Computed values

Task: estimate the DFT-LDA result for ScYAl2O6 [P-3m1].
Answer: hole conductivity effective mass (directional harmonic mean) 1.106 m_0

Q: What does rVV10 give for Sn3Pb3SeS2Te3 [Cm] (remark: doubtful: the gap is so narrow that the bands may be inverted)?
A: The hole conductivity effective mass (directional harmonic mean) is 0.127 m_0.

Q: What does DFT (PBEsol) give for K4AgAuBi2 [C2/m] (-0.5% isotropic strain within the (100) plane)?
A: The hole conductivity effective mass (directional harmonic mean) is 1.177 m_0, the elastic strain energy is 0.161 meV atom⁻¹ and the average in-plane stress (σxx + σyy)/2 (tensile > 0) is -0.128 GPa.

Q: What does BLYP give for NiAs-type magnesium telluride (+1% isotropic strain within the (10-10) plane)?
A: The hole conductivity effective mass (directional harmonic mean) is 0.276 m_0, the elastic strain energy is 1.332 meV atom⁻¹ and the average in-plane stress (σxx + σyy)/2 (tensile > 0) is 0.748 GPa.

Q: What does DFT-LDA give for Mg2CdZnO4 [Pm]?
A: The hole conductivity effective mass (directional harmonic mean) is 0.709 m_0.

Q: What does DFT (PBE) give for ScIn2GaN4 [Cmmm] (-1.2% isotropic strain within the (001) plane) (remark: doubtful)?
A: The hole conductivity effective mass (directional harmonic mean) is 0.531 m_0.

Task: estimate the r2SCAN meta-GGA result for Hf3Si3N8 [R3].
Answer: hole conductivity effective mass (directional harmonic mean) 1.919 m_0

Q: What does WC give for magnesium germanium arsenide (MgGeAs2) [I-42d]?
A: The hole conductivity effective mass (directional harmonic mean) is 0.110 m_0, the polycrystalline shear modulus in the Voigt-Reuss-Hill approximation is 23.74 GPa, the Young's modulus (Voigt–Reuss–Hill average) is 62.22 GPa, the elastic stiffness c11 is 82.04 GPa and the elastic stiffness c12 is 41.28 GPa.

Q: What does DFT (PBE) give for zinc orthostannate (Zn2SnO4) [Pbam] (+0.5% isotropic strain within the (001) plane) (remark: doubtful)?
A: The hole conductivity effective mass (directional harmonic mean) is 2.598 m_0.

Task: estimate the LAK result for YLuSi2O7 [C2] (+2% strain applied along the [001] axis).
Answer: hole conductivity effective mass (directional harmonic mean) 2.916 m_0

Q: What does SCAN give for ScGa2AlN4 [P-42m]?
A: The hole conductivity effective mass (directional harmonic mean) is 1.579 m_0.

Task: estimate the DFT-LDA result for ZnSnO2 [P4mm] (remark: doubtful).
Answer: hole conductivity effective mass (directional harmonic mean) 1.175 m_0

Q: What does DFT-LDA give for PbGe3Se4 [Pm] (+1.5% isotropic strain within the (001) plane)?
A: The hole conductivity effective mass (directional harmonic mean) is 0.505 m_0, the elastic strain energy is 3.032 meV atom⁻¹ and the average in-plane stress (σxx + σyy)/2 (tensile > 0) is 1.358 GPa.

Task: estimate the PBE+D3(BJ) result for WMoS4 [P-6m2] (+3% (0001) biaxial strain, out-of-plane dimension fixed).
Answer: hole conductivity effective mass (directional harmonic mean) 0.603 m_0, elastic strain energy 26.54 meV atom⁻¹ and average in-plane stress (σxx + σyy)/2 (tensile > 0) 7.910 GPa

Q: What does r2SCAN meta-GGA give for β-tridymite silica (-1.6% isotropic strain within the (10-10) plane) (remark: doubtful)?
A: The hole conductivity effective mass (directional harmonic mean) is 1.504 m_0 and the elastic strain energy is 6.949 meV atom⁻¹.

Q: What does DFT (PBE) give for ilmenite-type MnNiO3 (+1.5% strain applied along the [1-100] axis) (remark: not the ground state; doubtful: the gap is so narrow that the bands may be inverted)?
A: The hole conductivity effective mass (directional harmonic mean) is 1.650 m_0.

Task: estimate the DFT (PBEsol) result for Cs4Au6S5 [P31m] (+3% isotropic strain within the (0001) plane).
Answer: hole conductivity effective mass (directional harmonic mean) 2.335 m_0, elastic strain energy 3.087 meV atom⁻¹ and average in-plane stress (σxx + σyy)/2 (tensile > 0) 0.520 GPa

Task: estimate the SCAN result for tin nitride (Sn3N4) [I-43d] (remark: doubtful).
Answer: hole conductivity effective mass (directional harmonic mean) 1.306 m_0

Q: What does DFT-LDA give for lithium arsenate (Li3AsO4) [Pmn21] (+2.4% strain applied along the [001] axis)?
A: The hole conductivity effective mass (directional harmonic mean) is 2.916 m_0.

Q: What does WC give for SnGe3O8 [Cmmm]?
A: The hole conductivity effective mass (directional harmonic mean) is 1.404 m_0.

Q: What does DFT (PBE) give for Ba2ZrTiO6 [Pmm2] (-3% isotropic strain within the (001) plane) (remark: doubtful)?
A: The hole conductivity effective mass (directional harmonic mean) is 1.316 m_0.

Q: What does LAK give for GaAlO3 [R3c]?
A: The hole conductivity effective mass (directional harmonic mean) is 1.570 m_0.

Task: estimate the DFT (PBEsol) result for Cd4SiS6 [Cc] ([010], [001] shear strain component = +4.5%).
Answer: hole conductivity effective mass (directional harmonic mean) 1.560 m_0, elastic strain energy 2.732 meV atom⁻¹ and shear stress component 0.859 GPa

Task: estimate the r2SCAN+rVV10 result for tetragonal LaOBiS2.
Answer: hole conductivity effective mass (directional harmonic mean) 0.240 m_0